Calculated properties

We ran PBE0-D3(BJ)//ωB97X-D3(BJ) on the gas-phase dissociative electron attachment e⁻ + GaCl(NEt2) → Ga(NEt2) + Cl⁻ (remark: not checked against measurements) and found that its thermodynamic threshold (T = 0 K) is -0.97 eV.

We ran HISS on a regular O atom near the interface of HfO2/SiO2 on Si(001) (2.2 Å into the amorphous SiO2 from interface 4, the lower (001) face of Si against SiO2, total charge +1, reaction: H in a bond of the channel → H on the interface's O) (remark: one path at one site in one model; not checked against measurements) and found that its activation barrier in the forward direction is 1.35 eV, its barrier height for the reverse reaction is 1.44 eV and its ΔE = E_final − E_initial is -0.08 eV.

When the dissociative attachment of a free electron to TaO(NH2) (gas phase, products Ta(NH2)⁻ and O) is calculated with B2GP-PLYP-D3(BJ)//ωB97X-D3(BJ) (remark: not checked against measurements), the thermodynamic threshold (T = 0 K) is 8.01 eV.

We ran r2SCAN-D4/SMD//B3LYP-D4 on the gallium silicate model compound Si(OH)3-OGa(OH)2(H2O) undergoing Si–O cleavage by HF in aqueous medium (explicit solvation by 3 further H2O, 1 mol dm⁻³ etchant, by an associative mechanism) (remark: this method missed its lab check; the change with temperature is unreliable; the metal has fewer neighbors than in many solids, so may react far more easily than its film; the metal may hold too few waters; forms with a further bridge, which can be much lower, were left out) and found that its log10 of the Eyring rate constant per bond (s⁻¹) at 80 °C and 1 M etchant is 6.0.

We ran LC-ωPBE-D3(BJ)/SMD//B3LYP-D4 on the aqueous reaction H3PO4 + [BF2(OH)(OSiH3)]⁻ → [P(O)(OH)2(OBF2(OH))]⁻ + SiH3(OH) (undissociated solutes at 1 mol L⁻¹ in pure water, no explicit solvent molecules) (remark: checked against only a few measurements) and found that its Gibbs free energy of reaction at 25 °C is -22.8 kJ mol⁻¹.

We ran LDA on wurtzite Al0.75Sc0.25N with Y on 16.7% of the cation sites ((0001) film at +1% biaxial strain, one quasi-random Al28Sc12Y8N48 cell, uniform polarization reversal through the layered hexagonal structure) (remark: not checked against measurements) and found that its energy barrier for polarization reversal is 137.7 meV per formula unit and its ΔE between final and initial polarization states, E_final − E_initial, with dopants kept on their original sites is 0.3 meV per formula unit.

We ran r2SCAN+rVV10 on Sr-substituted m-phase HfO2 (P21/c) with a Sr cation fraction of 6.25% and a compensating O-vacancy fraction of 3.12% (polar-phase (001) in-plane lattice, ε∥ = +2%, this phase in its lowest-energy epitaxial orientation, single quasirandom Hf30Sr2O62 supercell) and found that its density ρ is 9.673 g/cm³ and its effective infrared-active mode frequency is 329 cm-1.

When the reaction Ir(Me-amd)* → Ir(CH3NC(CH3)NCH2)* + H* on Al/Ir-terminated IrAl(110) (Me-amd: N,N'-dimethylacetamidinate) is calculated with RPBE//rev-vdW-DF2, the forward barrier Ea,fwd, referenced to the adsorbed reactant is 0.75 eV.

When an m-Hf0.5Zr0.5O2 (010) slab in vacuum (P21/c, 6 cation layers) (ordering: alternating Hf/Zr planes, cell: 2×1, adsorbates: none) is calculated with r2SCAN+rVV10 (remark: not checked against measurements), the mean interplanar spacing of cation planes 1 and 2 over both film surfaces, indexed from each surface inwards is 2.396 Å, the mean interplanar spacing of cation planes 2 and 3 over both film surfaces, indexed from each surface inwards is 2.656 Å and the mean interplanar spacing of cation planes 3 and 4 over both film surfaces, indexed from each surface inwards is 2.586 Å.

When CaF2-type Ga2Pt (crystal structure from r2SCAN) is calculated with r2SCAN, the areal ballistic conductance for transport normal to the (001) plane is 0.942 ×10¹⁵ S/m², the areal ballistic conductance for transport normal to the (110) plane is 0.892 ×10¹⁵ S/m² and the areal ballistic conductance for transport normal to the (111) plane is 0.937 ×10¹⁵ S/m².

We ran r2SCAN on interstitial aluminum (Al_{i}) in Al2Au (space group Fm-3m) (remark: this method missed its lab check on diffusion in compounds) and found that its barrier height for migration is 1.24 eV and its diffusion activation energy Q, E_f + Em, stoichiometric composition at 300 °C is 2.74 eV.

We ran optB88-vdW//rev-vdW-DF2 on the formation of CH3* and SiCl2* from SiCl2CH3* on (10-11)-oriented hexagonal MoSi2 with a terminating Si layer (remark: not checked against measurements) and found that its ΔE_rxn (species adsorbed separately) is -0.35 eV.

When anatase TiO2 co-doped with 1 Dy on Ti and 1 F on O sites per 8 formula units (lowest-energy configuration found, zero stress, space group Cm, ideal anatase axes with a ≤ b) is calculated with LDA (remark: the same calculation in PBEsol on the r2SCAN+rVV10 structure missed its lab check; the anatase cell is probably only metastable), the clamped-ion permittivity ε∞,a is 5.78, the ε^∞_bb is 6.27 and the clamped-ion dielectric constant in the c direction is 5.68.

When the removal of one surface atom as SiF2(g) on mixed Cl/F-terminated Si(100)-(2×1), made from the one-Cl-per-dimer-atom surface by replacing 3.4 Cl per nm² with F (1.18 nm² surface cell) is calculated with r2SCAN+rVV10 (remark: not checked against measurements; an upper bound), the ΔE_removal at the most favorable site found, with any ligands drawn from the surface is 5.29 eV.

We ran r2SCAN-D4//ωB97X-D3(BJ) on the gas-phase ion-pair formation e⁻ + SnEt → Sn⁻ + C2H5⁺ + e⁻ (remark: not checked against measurements) and found that its thermodynamic threshold (T = 0 K) is 8.80 eV.

We ran harmonic transition-state theory on RPBE//rev-vdW-DF2 on H abstraction from CH3CH2OH* by Me-amd* yielding CH3CH2O* and HMe-amd* on the (0001) surface of ruthenium (HMe-amd: N,N'-dimethylacetamidine, Me-amd: N,N'-dimethylacetamidinate) and found that its log10 k_fwd (s⁻¹ per site, unit coverages) at 200 °C is 8.6, its log10 k_fwd (s⁻¹ per site, unit coverages) at 300 °C is 9.1, its log10 k_fwd (s⁻¹ per site, unit coverages) at 400 °C is 9.5 and its log10(k_rev/s⁻¹) at 300 °C, per site at unit coverages is 10.1.

When an oxygen monovacancy (V_{O}) in α-quartz SiO2 (charge +1, spin 1/2, about C1 symmetry, nucleus: O with 2 Si at 1.61 Å, 4.2 Å from the atom with the most spin, mean of 2 alike) is calculated with HSE06 (remark: this charge is never the stable one), the isotropic hyperfine interaction with the oxygen-17 nucleus is -3.59 MHz, the anisotropic ¹⁷O hyperfine coupling constant b (A∥ = a + 2b) is -0.36 MHz, the CQ(¹⁷O) is -5.37 MHz, the EFG asymmetry parameter η is 0.21, the atomic spin population (Voronoi partitioning) is 0.002 electrons and the integrated p spin density inside the atomic PAW sphere is 0.001 electrons.

We ran r2SCAN+rVV10//rev-vdW-DF2 on the reaction TaCp(CO)4(g) + Si2Cl6(g) + 11/2 H2(g) → TaSi2(s) + 5/2 C2H4(g) + 4 CO(g) + 6 HCl(g) (remark: this method missed its lab check, putting depositions too far uphill) and found that its electronic energy change of the reaction, ΔE is 7.12 eV, its Gibbs free energy change at 200 °C for gaseous reactants and products each at 1 bar is 3.30 eV, its Gibbs free energy change at 300 °C for gaseous reactants and products each at 1 bar is 2.49 eV and its Gibbs free energy change at 400 °C for gaseous reactants and products each at 1 bar is 1.70 eV.

When a boron substitutional on antimony (B_{Sb}) in orthorhombic Sb2Se3 (space group Pnma) (substitutional on Wyckoff site 4c, surrounded by 6 selenium atoms at a mean 2.95 Å, atoms taken from and returned to the pure elements) is calculated with r2SCAN+rVV10 with HSE06 band edges (remark: not checked against measurements), the formation energy with the Fermi level at midgap is 1.15 eV and the thermodynamically stable charge state at EF = E_VBM + Eg/2 is 0.00 e.

We ran PBEsol on r2SCAN geometries on an extra Ru atom in amorphous Hf41Si11N48 (relaxed from the largest voids, mean over sites) (remark: the same calculation in r2SCAN missed its lab check; a learned potential made the glass; single hops understate the barrier to diffusion) and found that its Em of the easiest single hop is 1.48 eV and its solution energy at the easiest hop's saddle against bulk Ru is 1.39 eV.

We ran rev-vdW-DF2 on r2SCAN+rVV10 geometries on one CH4 molecule in amorphous Si46N32C26H28 (SiCN:H, [H] = 21 at.%) (bottleneck of a single cell, ring of 11 Si + 5 C + 6 N, center 1.82 Å from nearest unperturbed host atom, min. contact H–H 1.73 Å) (remark: not checked against measurements; the glass is a bond-switching model; for the intact gas, which may also react with the glass; counted from a lower form of the glass) and found that its activation energy for diffusion, from the most stable site to the top of the easiest path through the glass is 1.39 eV.

When gaseous BMe2(AsH3) (name: (arsine)dimethylboron) is calculated with binary-encounter-Bethe (BEB) theory on Hartree-Fock orbitals with an ωB97M-V threshold (remark: not checked against measurements), the σ_max (total electron-impact ionization) is 13.8 Å² and the electron kinetic energy at the ionisation cross-section peak (E_peak) is 64 eV.

We ran r2SCAN-D4//ωB97X-D3(BJ) on the product complex of the gas-phase protolysis RuCp2 + HCOOH → Ru(HCOO)Cp + CpH (spin multiplicity 1) (remark: not checked against measurements) and found that its relative enthalpy ΔH at 298 K (isolated reactants taken as zero) is 70.5 kJ mol⁻¹.

We ran optB88-vdW//r2SCAN+rVV10 on the reaction Ru(PhEt)(Et-chd·H)* + H2 → RuH(PhEt)(Et-chd·H)* + H* (with that H on an atom that held the fragment) on amorphous Al2O3 slab with a coverage of 7.2 OH nm⁻², holding the O-Ru(PhEt)(Et-chd·H)* complex from addition of Ru(PhEt)(Et-chd) to O-H* (1.11 nm² supercell) (remark: not checked against measurements; a lower path may exist; one patch of a glass that a learned potential made; the adsorbed and transition states count from slightly different forms of the surface; the reference surface relaxed to a lower form; the slab has a lower form; the surface rearranged as it relaxed) and found that its activation energy from the adsorbed state is 0.87 eV.